According to r2SCAN, monoclinic ordered Sr0.5Ca0.5CuH3 (No. 15) has an occupation n_3d per Cu atom of 9.8, a band center ε_3d − E_VBM of occupied Cu states of -2.08 eV, an occupation n_1s per H atom of 1.5 and a band center ε_1s − E_VBM of occupied H states of -3.89 eV.
According to r2SCAN, hexagonal LiLa3SnS7 (No. 173) has an occupation n_5d per La atom of 1.7, an occupation n_4f per La atom of 0.2, a band center ε_4f − E_VBM of occupied La states of -1.32 eV, an occupation n_5s per Sn atom of 1.1, a band center ε_5s − E_VBM of occupied Sn states of -8.28 eV and an occupation n_5p per Sn atom of 2.0.
According to r2SCAN, trigonal Ni2GaAl2 (No. 164) has an occupation n_3p per Al atom of 2.2 and an EF-referenced center of mass of the occupied Al 3p partial DOS of -3.84 eV.
At the r2SCAN level, rhombohedral sodium beta-alumina (No. 160) shows an occupation n_3p per Al atom of 0.7, a band center ε_3p − E_VBM of occupied Al states of -3.87 eV, an occupation n_2p per O atom of 5.2 and a band center ε_2p − E_VBM of occupied O states of -2.76 eV.
According to r2SCAN+U, Ni3V(PO4)4 (Pm) has an occupation n_3d per Ni atom of 8.1, an EF-referenced center of mass of the occupied Ni 3d partial DOS of -3.00 eV, an occupation n_3d per V atom of 2.9, an EF-referenced center of mass of the occupied V 3d partial DOS of -5.01 eV, an occupation n_3p per P atom of 1.0 and an EF-referenced center of mass of the occupied P 3p partial DOS of -5.83 eV.
According to r2SCAN+rVV10, Bi6AtO12 (R-3) has an occupation n_2p per O atom of 5.0 and a band center ε_2p − E_VBM of occupied O states of -2.76 eV.
At the r2SCAN level, ZrNiRhAl (F-43m) shows an occupation n_4d per Zr atom of 3.1, an EF-referenced center of mass of the occupied Zr 4d partial DOS of -3.01 eV, an occupation n_3d per Ni atom of 8.8, an EF-referenced center of mass of the occupied Ni 3d partial DOS of -2.36 eV, an occupation n_4d per Rh atom of 8.3 and an EF-referenced center of mass of the occupied Rh 4d partial DOS of -3.16 eV.
At the r2SCAN level, orthorhombic ordered In0.125Ga0.75Al0.125 (No. 38) shows an occupation n_4p per Ga atom of 1.8, an EF-referenced center of mass of the occupied Ga 4p partial DOS of -3.99 eV, an occupation n_3p per Al atom of 1.8 and an EF-referenced center of mass of the occupied Al 3p partial DOS of -4.40 eV.
At the r2SCAN+rVV10 level, C7H2BrF4NO (P-1) shows an occupation n_2p per N atom of 3.2, a band center ε_2p − E_VBM of occupied N states of -4.40 eV, an occupation n_4p per Br atom of 4.9, a band center ε_4p − E_VBM of occupied Br states of -2.58 eV, an occupation n_2p per F atom of 5.2 and a band center ε_2p − E_VBM of occupied F states of -6.34 eV.
According to r2SCAN, rhombohedral ThSc2 (No. 166) has an occupation n_6d per Th atom of 3.3, an EF-referenced center of mass of the occupied Th 6d partial DOS of -1.56 eV, an occupation n_5f per Th atom of 0.5, an EF-referenced center of mass of the occupied Th 5f partial DOS of -0.71 eV, an occupation n_3d per Sc atom of 1.7 and an EF-referenced center of mass of the occupied Sc 3d partial DOS of -0.88 eV.
At the r2SCAN+rVV10 level, tetragonal PbCdSnBr6 (No. 102) shows an occupation n_6s per Pb atom of 2.0, a band center ε_6s − E_VBM of occupied Pb states of -6.88 eV, an occupation n_6p per Pb atom of 1.4, an occupation n_4d per Cd atom of 10, a band center ε_4d − E_VBM of occupied Cd states of -8.02 eV and an occupation n_5s per Sn atom of 2.0.
According to r2SCAN, tetragonal TiCuZn (No. 129) has an occupation n_3d per Ti atom of 3.0, an EF-referenced center of mass of the occupied Ti 3d partial DOS of -1.47 eV, an occupation n_3d per Cu atom of 9.7, an EF-referenced center of mass of the occupied Cu 3d partial DOS of -3.49 eV, an occupation n_3d per Zn atom of 10 and an EF-referenced center of mass of the occupied Zn 3d partial DOS of -7.69 eV.
At the r2SCAN level, TlAl(BO3)2 (R-3) shows an occupation n_2p per B atom of 1.0, a band center ε_2p − E_VBM of occupied B states of -4.50 eV, an occupation n_2p per O atom of 5.0 and a band center ε_2p − E_VBM of occupied O states of -2.84 eV.
According to r2SCAN, tetragonal Zr2FePdCu2In2 (No. 115) has an occupation n_4d per Zr atom of 3.2, an EF-referenced center of mass of the occupied Zr 4d partial DOS of -2.18 eV, an occupation n_3d per Fe atom of 6.8, an EF-referenced center of mass of the occupied Fe 3d partial DOS of -1.78 eV, an occupation n_4d per Pd atom of 9.3 and an EF-referenced center of mass of the occupied Pd 4d partial DOS of -3.48 eV.
At the r2SCAN+U level, monoclinic Mn5VO8 (No. 12) shows an occupation n_3d per Mn atom of 5.1, a band center ε_3d − E_VBM of occupied Mn states of -2.78 eV, an occupation n_3d per V atom of 2.9, a band center ε_3d − E_VBM of occupied V states of -4.84 eV, an occupation n_2p per O atom of 5.1 and a band center ε_2p − E_VBM of occupied O states of -3.97 eV.
At the r2SCAN+U+rVV10 level, orthorhombic Rb2CuICl3 (No. 41) shows an occupation n_3p per Cl atom of 5.7 and a band center ε_3p − E_VBM of occupied Cl states of -1.83 eV.
According to r2SCAN, skutterudite CeOs4P12 has an occupation n_3p per P atom of 3.4 and a band center ε_3p − E_VBM of occupied P states of -4.16 eV.
According to r2SCAN, tetragonal CaRh2GeSi (No. 129) has an occupation n_3p per Si atom of 2.9 and an EF-referenced center of mass of the occupied Si 3p partial DOS of -3.88 eV.
At the r2SCAN+rVV10 level, trigonal TlScSnCl6 (No. 149) shows an occupation n_6s per Tl atom of 2.0, a band center ε_6s − E_VBM of occupied Tl states of -3.30 eV, an occupation n_6p per Tl atom of 0.7, an occupation n_3d per Sc atom of 1.5, an occupation n_5s per Sn atom of 2.0 and a band center ε_5s − E_VBM of occupied Sn states of -4.29 eV.
According to r2SCAN+rVV10, triclinic KReH2Cl8 (No. 2) has an occupation n_3p per Cl atom of 5.3 and a band center ε_3p − E_VBM of occupied Cl states of -2.72 eV.
At the r2SCAN+U level, monoclinic CsMn(PO4)2 (No. 12) shows an occupation n_5p per Cs atom of 6.0, a band center ε_5p − E_VBM of occupied Cs states of -5.36 eV, an occupation n_3d per Mn atom of 4.7, a band center ε_3d − E_VBM of occupied Mn states of -4.17 eV, an occupation n_3p per P atom of 1.0 and a band center ε_3p − E_VBM of occupied P states of -4.86 eV.
According to r2SCAN+rVV10, monoclinic TlUSe2Cl (No. 11) has an occupation n_6s per Tl atom of 1.9, a band center ε_6s − E_VBM of occupied Tl states of -4.66 eV, an occupation n_6p per Tl atom of 0.8, an occupation n_6d per U atom of 2.3, an occupation n_5f per U atom of 2.8 and a band center ε_5f − E_VBM of occupied U states of -0.94 eV.
At the r2SCAN level, HfRhPtGa (I-4m2) shows an occupation n_5d per Hf atom of 3.0, an EF-referenced center of mass of the occupied Hf 5d partial DOS of -3.71 eV, an occupation n_4d per Rh atom of 8.3, an EF-referenced center of mass of the occupied Rh 4d partial DOS of -3.15 eV, an occupation n_5d per Pt atom of 8.8 and an EF-referenced center of mass of the occupied Pt 5d partial DOS of -4.50 eV.
At the r2SCAN+U level, K4HgNp3O12 (Im-3m) shows an occupation n_5f per Np atom of 3.6, a band center ε_5f − E_VBM of occupied Np states of -1.64 eV, an occupation n_2p per O atom of 4.6 and a band center ε_2p − E_VBM of occupied O states of -2.30 eV.
At the r2SCAN+rVV10 level, triclinic TlCu2Br8 (No. 2) shows an occupation n_6s per Tl atom of 1.2, a band center ε_6s − E_VBM of occupied Tl states of -6.28 eV, an occupation n_6p per Tl atom of 1.4, an occupation n_3d per Cu atom of 9.5, a band center ε_3d − E_VBM of occupied Cu states of -2.32 eV and an occupation n_4p per Br atom of 5.3.
At the r2SCAN level, orthorhombic BaLaCuTiO6 (No. 51) shows an occupation n_3d per Cu atom of 8.9, a band center ε_3d − E_VBM of occupied Cu states of -3.58 eV, an occupation n_3d per Ti atom of 2.0, a band center ε_3d − E_VBM of occupied Ti states of -3.57 eV, an occupation n_2p per O atom of 5.0 and a band center ε_2p − E_VBM of occupied O states of -2.58 eV.
According to r2SCAN, rhombohedral ZnGa12Al7 (No. 148) has an occupation n_3d per Zn atom of 9.9, an EF-referenced center of mass of the occupied Zn 3d partial DOS of -8.02 eV, an occupation n_4s per Ga atom of 1.2, an EF-referenced center of mass of the occupied Ga 4s partial DOS of -5.52 eV, an occupation n_4p per Ga atom of 1.9 and an EF-referenced center of mass of the occupied Ga 4p partial DOS of -4.09 eV.
At the r2SCAN level, YbAl3(BO3)4 (R32) shows an occupation n_5d per Yb atom of 1.0, a band center ε_5d − E_VBM of occupied Yb states of -3.32 eV, an occupation n_4f per Yb atom of 13, a band center ε_4f − E_VBM of occupied Yb states of -1.75 eV, an occupation n_3p per Al atom of 0.7 and a band center ε_3p − E_VBM of occupied Al states of -4.51 eV.
At the r2SCAN level, Os3AlSi2 (P4/mmm) shows an occupation n_5d per Os atom of 7.3, an EF-referenced center of mass of the occupied Os 5d partial DOS of -3.16 eV, an occupation n_3p per Al atom of 2.1, an EF-referenced center of mass of the occupied Al 3p partial DOS of -4.76 eV, an occupation n_3p per Si atom of 2.6 and an EF-referenced center of mass of the occupied Si 3p partial DOS of -5.45 eV.
At the r2SCAN+U level, monoclinic TlPb2PuCl8 (No. 10) shows an occupation n_6d per Pu atom of 1.7, an occupation n_5f per Pu atom of 5.2, a band center ε_5f − E_VBM of occupied Pu states of -0.59 eV, an occupation n_3p per Cl atom of 5.4 and a band center ε_3p − E_VBM of occupied Cl states of -2.59 eV.
According to r2SCAN, Ti4InBi (Cmmm) has an occupation n_6s per Bi atom of 1.6, an EF-referenced center of mass of the occupied Bi 6s partial DOS of -12.08 eV, an occupation n_6p per Bi atom of 3.6 and an EF-referenced center of mass of the occupied Bi 6p partial DOS of -3.91 eV.
At the r2SCAN+rVV10 level, Rb2PbBr3Cl (Immm) shows an occupation n_4p per Rb atom of 6.0, a band center ε_4p − E_VBM of occupied Rb states of -10.65 eV, an occupation n_6s per Pb atom of 1.9, a band center ε_6s − E_VBM of occupied Pb states of -6.70 eV, an occupation n_6p per Pb atom of 1.4 and an occupation n_4p per Br atom of 5.6.